{"compound": "bare monoclinic-phase ZrO2 (-111) substrate", "system": "surface Zr atom (bonded to 6 O, and to N of the adsorbate; 1.0 Å below the adsorbate-free surface's top heavy atom; one of 3 alike) beside intact adsorbed ZrCp(NMe2)3, adsorbed at an areal density of 0.75/nm²", "method": "r2SCAN ΔSCF on r2SCAN+rVV10 geometries", "remark": "its lab check passed, but had no case like this; its calibration, in a metal, may not carry over; less sure for a transition metal in a compound", "Zr 3d5/2 BE (vs. E_vac of the adsorbate-free surface, one-point calibration to experiment) [eV]": 186.71}
{"compound": "bare Al(111)", "system": "Zr atom (bonded to 3 N and 5 C, and to Al of the surface) of intact adsorbed ZrCp(NMe2)3, coverage 0.91 per nm²", "method": "RPBE ΔSCF on r2SCAN+rVV10 geometries", "remark": "its lab check passed, but had no case like this; partly dissociated, with a bond stretched by over 18%; its calibration, in a metal, may not carry over; less sure for a transition metal in a compound", "BE(Zr 3d5/2) relative to the Fermi edge with single-line experimental calibration [eV]": 180.59}
{"compound": "β-Si3N4(0001) with 6.0 OH and 6.0 NH per nm²", "system": "Zr atom (in C12H33N4Zr; bonded to 4 N, and to O of the surface) of reacted Zr(NEtMe)4 (turned into C12H33N4Zr (with H from the slab, on O)), coverage 0.67 per nm²", "method": "HSE06 ΔSCF on r2SCAN+rVV10 geometries", "remark": "its lab check passed, but had no case like this; the surface is metastable, as it has a lower form; its calibration, in a metal, may not carry over; other products may be lower; less sure for a transition metal in a compound", "Zr 3d5/2 BE (vs. E_vac of the adsorbate-free surface, one-point calibration to experiment) [eV]": 185.69}
{"compound": "hydroxylated monoclinic HfO2(-111), with 2.3 terminal OH and 2.3 bridging OH per nm²", "system": "Zr atom (in C4H13N2OZr; bonded to O and 2 N, and to 2 O of the surface) of the adsorbed product of the step O-Zr(NMe2)3* + H2O → O-Zr(NMe2)2(OH)* + HNMe2 (earlier: Zr(NMe2)4 binds at O-H and loses NMe2 as HNMe2), coverage 0.76 per nm²", "method": "HSE06 ΔSCF on r2SCAN+rVV10 geometries", "remark": "its lab check passed, but had no case like this; its calibration, in a metal, may not carry over; the product may have lower forms; less sure for a transition metal in a compound", "Zr 3d5/2 BE (vs. E_vac of the adsorbate-free surface, one-point calibration to experiment) [eV]": 186.20}